Simulation summary

Formula & Symmetry & System & Method & Result \\
\hline
rhombohedral TaNiSi & R$\bar{3}$m & - & r2SCAN & volume 15.0 Å^3/atom \\
SrMg2AuGa & I4mm & (100) surface, 4.4 Å film & optB88-vdW & vacuum work function 3.11 eV \\
orthorhombic MgTa$_2$Se$_3$S & Pmn2$_1$ & - & PBEsol & aggregate shear-wave velocity V$_S$ 2.517 km s⁻¹; elastic-constant Debye temperature T$_D$ 308.8 K \\
monoclinic Zr$_3$Ta$_2$Ti$_3$Si$_8$ & Pm & neutral Ta vacancy (VTa) (site 2 of 2), 32-atom simulation cell, with respect to the elemental phases & r2SCAN & energy of formation 2.20 eV \\
BiNbO4 & I41/a & - & r2SCAN+rVV10 & ΔH$_f$ -2.34 eV atom⁻¹ \\
cubic HfNH (110) surface & F$\bar{4}$3m & film thickness 5.2 Å & HSE06 & height difference between the highest and lowest nuclei in the film 4.563 Å; shortest interatomic distance d$_{min}$ 1.956 Å \\
8H-SiC & P6$_3$mc & Zn-on-Si substitution (ZnSi) (site 4 of 4), with 12.5% zinc & WC & theoretical energy separation between the highest filled and lowest empty states 0.000 eV \\
triclinic Li$_2$AgMnCl$_6$ & P1 & - & BEEF-vdW & highest spin moment of any atom 3.803 Bohr magnetons \\